{"formula": "La2NBi", "sg": "P4/nmm", "case": "(100) surface, 7.2 Å film", "xc": "r2SCAN+SOC", "remark": "doubtful: it includes the strain energy of another functional's geometry", "surface energy [J m⁻²]": 0.93}
{"formula": "Cr₇V(100) slab", "sg": "I4/mmm", "case": "10.0 Å film", "xc": "vdW-DF2", "remark": "doubtful: it includes the strain energy of another functional's geometry", "surface energy [J m⁻²]": 2.69}